First-principles data

Q: What does optB86b-vdW give for WNbSe₃Te (space group P3m1, #156) (remark: doubtful)?
A: The N(E) within ~0.4 eV of EF is 0.467 states/eV per atom.

Task: estimate the WC result for Co₃Pd₂Fe₄Ni₃ (space group P321, #150).
Answer: N(E) within ~0.4 eV of EF 1.035 states/eV per atom, spin polarisation in the vicinity of the Fermi level -63.30 % and largest atomic spin magnetic moment 2.772 Bohr magnetons

Task: estimate the PBE result for Ta₃Se₄ (space group C2/m, #12).
Answer: N(E) within ~0.4 eV of EF 0.472 states/eV per atom

Task: estimate the LAK result for a Sn_{As} center (4-fold site) in GaInNAs (space group P3m1, #156) (1 of 8 replaced).
Answer: N(E) within ~0.4 eV of EF 0.108 states/eV per atom

Task: estimate the PBE result for a P_{N} center in NbTi₂CN₂ (space group Immm, #71) (x_P = 10%).
Answer: N(E) within ~0.4 eV of EF 0.392 states/eV per atom

Task: estimate the AM05 result for CoFeTi₂ (space group P4/mmm, #123).
Answer: N(E) within ~0.4 eV of EF 0.818 states/eV per atom, spin polarisation in the vicinity of the Fermi level 21.49 % and largest atomic spin magnetic moment 0.648 Bohr magnetons

Task: estimate the PBE result for AlPt₂Mg₃ (space group Fd3̄m, #227).
Answer: N(E) within ~0.4 eV of EF 0.373 states/eV per atom

Task: estimate the PBE result for Al₈Cu₆IrRu (space group Cmmm, #65).
Answer: N(E) within ~0.4 eV of EF 0.296 states/eV per atom